Simulation summary

a reaction intermediate of Sc(CH$_3$)$_2$Br + Al(CH$_3$)$_3$ → Sc(CH$_3$)$_3$ + Al(CH$_3$)$_2$Br (ligand exchange, gas phase) (S = 0, new bonds formed and old bonds not yet broken) was studied in ωB97M-V//ωB97X-D3(BJ) (remark: not checked against measurements), where its 298 K enthalpy referenced to the isolated reactants equals -132.8 kJ/mol.
the reactant complex of the gas-phase ligand exchange Mo((CH3)3CN)2Cl2 + AlH3 → MoH((CH3)3CN)2Cl + AlH2Cl (calculated as a singlet) was studied in PW6B95-D3(BJ)//ωB97X-D3(BJ) (remark: not checked against measurements), where its 298 K enthalpy referenced to the isolated reactants equals -126.9 kJ/mol.
a silylation intermediate (IrCl(CO)$_3$ + SiH$_2$Cl$_2$ → Ir(SiHCl$_2$)(CO)$_3$ + HCl, gas phase) (spin singlet, Ir-Cl retained and Ir-Si formed, other reacting bonds absent) was studied in PW6B95-D3(BJ)//ωB97X-D3(BJ) (remark: not checked against measurements), where its 298 K enthalpy referenced to the isolated reactants equals -58.9 kJ/mol.
Within PW6B95-D3(BJ)//ωB97X-D3(BJ), the product complex of the gas-phase ligand exchange RuCl4 + Al(C2H5)3 → Ru(C2H5)Cl3 + Al(C2H5)2Cl (singlet) (remark: not checked against measurements; a ground state's spin is unsure) is found to have a 298 K enthalpy referenced to the isolated reactants of -262.9 kJ/mol.
Within r2SCAN-D4//ωB97X-D3(BJ), the product complex of the gas-phase protolysis PtF6 + HN(CH3)2 → Pt(N(CH3)2)F5 + HF (triplet) (remark: not checked against measurements; strong spin-orbit coupling is left out) is found to have a 298 K enthalpy referenced to the isolated reactants of -285.7 kJ/mol.
Within ωB97M-V//ωB97X-D3(BJ), the product complex of the gas-phase protolysis Cu(P(CH3)3)Cp + HCl → Cu(P(CH3)3)Cl + CpH (calculated as a singlet) (remark: not checked against measurements) is found to have a 298 K enthalpy referenced to the isolated reactants of -87.7 kJ/mol.
Within r2SCAN-D4//ωB97X-D3(BJ), the reactant complex of the gas-phase ligand exchange Ti(N(CH3)2)3Cp + AlCl3 → Ti(N(CH3)2)3Cl + AlCpCl2 (singlet) (remark: not checked against measurements) is found to have a 298 K enthalpy referenced to the isolated reactants of -166.0 kJ/mol.
the ZrF$_4$···HN(CH$_3$)$_2$ reactant complex on the gas-phase protonolysis pathway to Zr(N(CH$_3$)$_2$)F$_3$ + HF (calculated as a singlet) was studied in r2SCAN-D4//ωB97X-D3(BJ) (remark: not checked against measurements), where its 298 K enthalpy referenced to the isolated reactants equals -108.3 kJ/mol.
Within r2SCAN-D4//ωB97X-D3(BJ), the product complex of the gas-phase protolysis Mo(N(CH3)2)4 + CH3CH(CH3)OH → Mo(CH3CH(CH3)O)(N(CH3)2)3 + HN(CH3)2 (calculated as a singlet) (remark: not checked against measurements) is found to have a 298 K enthalpy referenced to the isolated reactants of -54.8 kJ/mol.
Within ωB97M-V//ωB97X-D3(BJ), the reactant-side complex (gas-phase protolysis, HfI$_4$ + PH$_3$ → Hf(PH$_2$)I$_3$ + HI) (calculated as a singlet) (remark: not checked against measurements) is found to have a 298 K enthalpy referenced to the isolated reactants of -44.7 kJ/mol.
the InH$_3$···AlH$_2$Cl product complex formed by gas-phase ligand exchange between InH$_2$Cl and AlH$_3$ (calculated as a singlet) was studied in PW6B95-D3(BJ)//ωB97X-D3(BJ) (remark: not checked against measurements), where its 298 K enthalpy referenced to the isolated reactants equals -147.4 kJ/mol.
the reactant complex of the gas-phase abstraction Ir(Me-amd)(CO)2 + CH3 → Ir(CH3NC(CH2)NCH3)(CO)2 + CH4 (doublet; Me-amd: N,N'-dimethylacetamidinate) was studied in PBE0-D3(BJ)//ωB97X-D3(BJ) (remark: not checked against measurements), where its 298 K enthalpy referenced to the isolated reactants equals -7.2 kJ/mol.
an intermediate of the gas-phase ligand exchange Nb((CH3)3CN)(N(CH3)2)3 + AlH(CH3)2 → NbH((CH3)3CN)(N(CH3)2)2 + Al(N(CH3)2)(CH3)2 (S = 0, new bonds formed and old bonds not yet broken) was studied in ωB97M-V//ωB97X-D3(BJ) (remark: not checked against measurements), where its 298 K enthalpy referenced to the isolated reactants equals -152.2 kJ/mol.
Within ωB97M-V//ωB97X-D3(BJ), the product complex of the gas-phase protolysis Ti(N(CH3)2)4 + H2O2 → Ti(N(CH3)2)3(OOH) + HN(CH3)2 (singlet) (remark: not checked against measurements) is found to have a 298 K enthalpy referenced to the isolated reactants of -130.0 kJ/mol.
Within r2SCAN-D4//ωB97X-D3(BJ), the product complex of the gas-phase abstraction Ru(Me-amd)2(CO)2 + OH → Ru(CH3NC(CH2)NCH3)(Me-amd)(CO)2 + H2O (doublet; Me-amd: N,N'-dimethylacetamidinate) (remark: not checked against measurements) is found to have a 298 K enthalpy referenced to the isolated reactants of -132.1 kJ/mol.
Within ωB97M-V//ωB97X-D3(BJ), the product complex of the gas-phase protolysis Ni(EtCp)2 + CH3OH → Ni(CH3O)(EtCp) + EtCpH (triplet; EtCpH: 1-ethylcyclopentadiene) (remark: not checked against measurements) is found to have a 298 K enthalpy referenced to the isolated reactants of 49.5 kJ/mol.
the reactant complex of the gas-phase insertion TaH3Cp2 + SiF2 → TaH2(SiHF2)Cp2 (singlet) was studied in r2SCAN-D4//ωB97X-D3(BJ) (remark: not checked against measurements), where its 298 K enthalpy referenced to the isolated reactants equals -69.2 kJ/mol.
an intermediate of the gas-phase ligand exchange Rh(EtCp)(chd) + AlH3 → RhH(chd) + AlH2(EtCp) (singlet, with both the old and the new bonds; chd: 1,3-cyclohexadiene) was studied in ωB97M-V//ωB97X-D3(BJ) (remark: not checked against measurements), where its 298 K enthalpy referenced to the isolated reactants equals -73.5 kJ/mol.
the reactant complex of the gas-phase abstraction TaH3Cp2 + CH3 → TaH2Cp2 + CH4 (doublet spin state) was studied in ωB97M-V//ωB97X-D3(BJ) (remark: not checked against measurements; strong spin-orbit coupling is left out), where its 298 K enthalpy referenced to the isolated reactants equals -6.3 kJ/mol.
Within ωB97M-V//ωB97X-D3(BJ), the reactant complex of the gas-phase ligand exchange Ir(cod)Cp + AlH3 → IrH(cod) + AlH2Cp (singlet; cod: 1,5-cyclooctadiene) (remark: not checked against measurements) is found to have a 298 K enthalpy referenced to the isolated reactants of -66.0 kJ/mol.
Within PW6B95-D3(BJ)//ωB97X-D3(BJ), the product complex of the gas-phase protolysis Sc(acac)3 + HCl → Sc(acac)2Cl + Hacac (singlet; Hacac: acetylacetone (enol), acac: acetylacetonate) (remark: not checked against measurements) is found to have a 298 K enthalpy referenced to the isolated reactants of -36.5 kJ/mol.
Within PBE0-D3(BJ)//ωB97X-D3(BJ), an intermediate of the gas-phase ligand exchange Nb(N(CH3)2)5 + BH3 → NbH(N(CH3)2)4 + BH2N(CH3)2 (S = 0, new bonds formed and old bonds not yet broken) (remark: not checked against measurements) is found to have a 298 K enthalpy referenced to the isolated reactants of -182.6 kJ/mol.
Within PW6B95-D3(BJ)//ωB97X-D3(BJ), the reactant complex of the gas-phase oxidative addition Ir(EtCp)(CO) + CH3CH2I → Ir(C2H5)(EtCp)I(CO) (triplet) (remark: not checked against measurements; strong spin-orbit coupling is left out) is found to have a 298 K enthalpy referenced to the isolated reactants of -20.5 kJ/mol.
Within PW6B95-D3(BJ)//ωB97X-D3(BJ), the reactant complex of the gas-phase ligand exchange Ru(acac)3 + BH3 → RuH(acac)2 + BH2OC(CH3)(CHC(CH3)(O)) (doublet; acac: acetylacetonate) (remark: not checked against measurements) is found to have a 298 K enthalpy referenced to the isolated reactants of -77.1 kJ/mol.